| compound | space group | system | theory | remark | result |
|---|---|---|---|---|---|
| Si (silicon) | Fd-3m, #227 | under [100] uniaxial compressive stress | RPBE | - | σ_true (compression positive) at compressive strain ε = 0.8% 0.97 GPa; σ_true (compression positive) at compressive strain ε = 2% 2.39 GPa; σ_true (compression positive) at compressive strain ε = 4% 4.63 GPa; σ_true (compression positive) at compressive strain ε = 6% 6.65 GPa; σ_true (compression positive) at compressive strain ε = 8% 8.32 GPa; σ_true (compression positive) at compressive strain ε = 10% 9.58 GPa |
| amorphous mixed oxide of indium, gallium and zinc in the atomic proportions 1:3:2 | - | Zn atom (bonded to 5 O; 2.71 Å from the defect) at interstitial H (charge -1; as H on metal; nearest metals Zn at 1.6 Å, Ga at 2.2 Å, Zn at 2.7 Å, Ga at 2.9 Å and In at 3.0 Å) | LAK on r2SCAN geometries | such values missed their lab check; a learned potential made the glass; usually not the lowest form at this charge | C_Q(⁶⁷Zn) 22.6 MHz |
| tetragonal (P42/nmc) Hf0.5Zr0.5O2 doped with 12.5 at.% Ce (cation basis) | - | -2% biaxial strain relative to the polar phase's (001) plane, lowest-energy orientation for this phase, one Hf14Zr14Ce4O64 SQS cell | r2SCAN+rVV10 | - | average Bader charge per Ce atom 2.42 e; average Bader charge per Hf atom 2.73 e; average Bader charge per Zr atom 2.69 e; average Bader charge per O atom -1.34 e |
| adsorption structure of CO on bare, non-hydroxylated m-HfO2(001) | - | adsorbed without dissociation, 0.95/nm² | HSE06-D3//r2SCAN+rVV10 | the surface is metastable, as it has a lower form; a bond of the surface opens | adsorption energy E_ads (negative = exothermic) -1.46 eV |